Simulation summary

| compound | system | theory | remark | reaction energy (from the separated reactants to the adsorbed products) [eV] |
|---|---|---|---|---|
| clean Mo(110) | reaction GaMe3 → GaMe2* + Me* (GaMe3 = trimethylgallium) at a full inhibitor layer of butanethiol (bound by BuSH → C4H9S* + ½ H2; 5.9 per nm²), lateral cell area: 1.54 nm² | rev-vdW-DF2//r²SCAN+rVV10 | not checked against measurements; the inhibitors move aside, over an unknown barrier | 1.40 |